DFT results

Within r²SCAN, orthorhombic ZrTiAuN in Cmcm is found to have a shear modulus of elasticity of 79.1 GPa, an elastic modulus of 208 GPa, a ν of 0.31, a mass density of 9.94 g/cm³, a bulk modulus B of 185 GPa and a universal anisotropy index (5G_V/GR + KV/KR − 6) of 0.90.
orthorhombic DyCoSn in Pnma was studied in r²SCAN, where its shear modulus of elasticity equals 50.1 GPa, its elastic modulus equals 124 GPa, its ν equals 0.24, its mass density equals 9.03 g/cm³, its bulk modulus B equals 77.5 GPa and its universal anisotropy index (5G_V/GR + KV/KR − 6) equals 0.31.
tetragonal YPd6Zn in P4/mmm was studied in r²SCAN, where its shear modulus of elasticity equals 40.1 GPa, its elastic modulus equals 110 GPa, its ν equals 0.38, its mass density equals 10.4 g/cm³, its bulk modulus B equals 149 GPa and its universal anisotropy index (5G_V/GR + KV/KR − 6) equals 2.6.
Within r²SCAN, monoclinic Ca3ZrNb2N6 in C2/m is found to have a shear modulus of elasticity of 143 GPa, an elastic modulus of 344 GPa, a ν of 0.21, a mass density of 5.35 g/cm³, a bulk modulus B of 195 GPa and a universal anisotropy index (5G_V/GR + KV/KR − 6) of 0.06.
orthorhombic SrCaPt2Ga4 in Amm2 was studied in r²SCAN, where its shear modulus of elasticity equals 31.4 GPa, its elastic modulus equals 80.9 GPa, its ν equals 0.29, its mass density equals 8.06 g/cm³, its bulk modulus B equals 58.3 GPa and its universal anisotropy index (5G_V/GR + KV/KR − 6) equals 1.1.
Within r²SCAN, tetragonal Mn6Sn2CN in P4/mmm is found to have a shear modulus of elasticity of 61.2 GPa, an elastic modulus of 152 GPa, a ν of 0.24, a mass density of 7.10 g/cm³, a bulk modulus B of 98.9 GPa and a universal anisotropy index (5G_V/GR + KV/KR − 6) of 0.14.
Within r²SCAN, trigonal BiScV2O8 in P-3m1 is found to have a shear modulus of elasticity of 30.9 GPa, an elastic modulus of 84.4 GPa, a ν of 0.37, a mass density of 4.55 g/cm³, a bulk modulus B of 106 GPa and a universal anisotropy index (5G_V/GR + KV/KR − 6) of 0.77.
tetragonal ScHfWO6 in P4_2nm was studied in r2SCAN+U, where its shear modulus of elasticity equals 100 GPa, its elastic modulus equals 261 GPa, its ν equals 0.30, its mass density equals 7.75 g/cm³, its bulk modulus B equals 219 GPa and its universal anisotropy index (5G_V/GR + KV/KR − 6) equals 1.3.